formula	symmetry	method	result
AgRbTe	P4/nmm	r²SCAN+rVV10	electron DOS mass 0.18 m0; minimum directional electron effective mass 0.18 m0; effective electron mass mn* in the direction of largest mass 0.19 m0; splitting between the lowest and next conduction bands at the conduction band minimum 0.48 eV; m*_DOS,h 3.21 m0; minimum eigenvalue of the hole effective-mass tensor 0.48 m0
Ag2SeO4	P31m	r²SCAN	electron DOS mass 0.44 m0; minimum directional electron effective mass 0.32 m0; effective electron mass mn* in the direction of largest mass 0.90 m0; splitting between the lowest and next conduction bands at the conduction band minimum 4.07 eV; r2SCAN DOS effective mass of holes 5.72 m0; minimum eigenvalue of the hole effective-mass tensor 0.96 m0